Simulation summary

We ran r2SCAN+rVV10 on the reaction Ge2H6(g) + H* → GeH3* + GeH4(g) (exchange with a surface group; the molecule's Ge atom gives one of its own H atoms to the leaving group, and takes the surface's) at a surface Sn atom next to Ge on H-passivated Ge(001)-(2×1) (surface supercell of 2.56 nm²) (remark: the path's product lies well above the lowest) and found that its d(Ge-Sn) of the new bond, product is 2.85 Å and its d(Ge-H) of the new bond, product is 1.59 Å.